Simulation summary

## polar o-phase (Pca21) ZrO2 (010) film with 7 layers of metal ions and vacuum on both sides, polar axis c, bare
HSE06 on r²SCAN+rVV10 geometries results
remark: not checked against measurements; the k-mesh can miss a band edge
electron affinity (from the bulk band edge, face with the higher vacuum level): 2.93 eV
electron affinity (from the bulk band edge, face with the lower vacuum level): 2.81 eV

## isolated slab with 5 metal-atom layers built from bulk P21/c Hf0.5Zr0.5O2 in the (-111) orientation, Hf and Zr in alternate planes, with 3 NH3 taken up on each face per 44 Å² cell
one-shot HSE06 on r²SCAN+rVV10 orbitals and geometries results
remark: not checked against measurements; sensitive to the arrangement of H; the k-mesh can miss a band edge
electron affinity (from the bulk band edge, face with the higher vacuum level): -0.15 eV
electron affinity (from the bulk band edge, face with the lower vacuum level): -0.18 eV